Task: estimate the r2SCAN result for SrCa2YTe4 in P2/m.
Answer: energy of formation -1.83 eV per atom

Q: What does WC give for CoNi2Ga3 in P4/mmm (remark: doubtful: it includes the strain energy of another functional's geometry)?
A: The energy of formation is -0.34 eV per atom.